Calculations on CdPbAsP (space group I212121) (periodic 1/1 multilayer) with DFT (LDA) (remark: doubtful: it includes the strain energy of another functional's geometry) yield a formation energy of 0.10 eV/atom.